rhombohedral Ni7V6 in R-3m, neutral Ni vacancy (6-fold site), 52-atom cell, Ni-rich growth conditions by MACE-MPA-0 (machine-learned potential) => formation energy 1.16 eV
HfZr3NbN5 in R3m, neutral Zr vacancy (site 1 of 3), 30-atom cell, from the pure elements by GGA-PBEsol => formation energy 2.90 eV
Ta2VFe3 in R-3m, neutral V-on-Fe antisite, 24-atom cell, from the pure elements by GGA-PBEsol => formation energy 0.34 eV
Sc2PbHfO6 in R3, neutral Hf-on-Pb antisite, 40-atom cell, from the pure elements by r²SCAN => formation energy -1.21 eV
tetragonal Ni8Ca in I4/mmm, neutral H interstitial, 27-site supercell, all Δμ = 0 relative to the elemental phases by vdW-DF2 (remark: doubtful: it includes the strain energy of another functional's geometry) => formation energy 0.40 eV
Ba2Pt5Ga4 in Fmmm, neutral Pt vacancy (site 1 of 3), 33-atom cell, from the pure elements by PET-OMAD-S (machine-learned potential) => formation energy 1.88 eV
rhombohedral Al4CoRhRu2 in R-3m, neutral antisite Al on the Rh sublattice, 32-site supercell, all Δμ = 0 relative to the elemental phases by GGA-PBEsol => formation energy 1.62 eV
Zr5TaC2N4 in P-6m2, neutral C vacancy, 48-atom cell, from the pure elements by r²SCAN+D3(BJ) => formation energy 1.72 eV
monoclinic Au2Rh7La3 in C2/m, neutral antisite La on the Au sublattice, 36-site supercell, all Δμ = 0 relative to the elemental phases by HSE06 (remark: doubtful: it includes the strain energy of another functional's geometry) => formation energy -0.35 eV
NbW3Se4Te4 in P3m1, neutral W-on-Se antisite (site 2 of 4), 36-atom cell, from the pure elements by BEEF-vdW (remark: doubtful: it includes the strain energy of another functional's geometry) => formation energy 4.89 eV
trigonal In2Zn2Au4Ca3 in P-3m1, neutral interstitial Zn, 33-site supercell, all Δμ = 0 relative to the elemental phases by AM05 (remark: doubtful: it includes the strain energy of another functional's geometry) => formation energy -0.21 eV
cubic ZnPtIrMg in F-43m, neutral antisite Mg on the Ir sublattice, 32-site supercell, all Δμ = 0 relative to the elemental phases by GGA-PBEsol => formation energy -0.41 eV
trigonal Mo3TiS4Se4 in P3m1, neutral S vacancy (site 1 of 4), 36-site supercell, all Δμ = 0 relative to the elemental phases by HSE06+D3(BJ) (remark: doubtful: it includes the strain energy of another functional's geometry) => formation energy 4.09 eV
Ga2Al2TeSe3 in P3m1, neutral Al vacancy (site 2 of 4), 48-atom cell, from the pure elements by SCAN (remark: doubtful: it includes the strain energy of another functional's geometry) => formation energy 3.11 eV
tetragonal TiHf3C2N2 in P4/mmm, neutral antisite Ti on the Hf sublattice (next to 2 C and 4 N), 32-site supercell, all Δμ = 0 relative to the elemental phases by TM (remark: doubtful: it includes the strain energy of another functional's geometry) => formation energy 0.56 eV
tetragonal AlGa2In2As5 in I-4m2, neutral As vacancy (next to 2 Ga and 2 In), 30-site supercell, all Δμ = 0 relative to the elemental phases by r²SCAN+D4 => formation energy 3.06 eV